crystal; system; functional; remark; result
bare β-Si3N4(0001); etch step NF3(g) → 3 F (each on 1 Si) + N (on 1 N), with the surface's Si-N parted (NF3 breaking its N-F bond), 1.50 nm² cell; rev-vdW-DF2//r²SCAN+rVV10; "not checked against measurements; the surface is metastable, as it has a lower form"; "reactant adsorption energy (negative if bound) -0.48 eV; product energy relative to the separated reactants -12.51 eV"
TiN(001)/a-Ta₂O₅/TiN(001) stack with 5.2 extra O atoms per nm²; "Ta atom (bonded to 5 O at 1.83 to 2.18 Å; 3.3 Å into the amorphous Ta2O5 from the electrode's outer plane) in a stack"; r²SCAN; one small model of the interface; "ground-state net Bader charge on the tantalum atom 2.98 e; screening charge (electrons gained) on the core-hole atom in bands within roughly 1 eV of EF 0.39"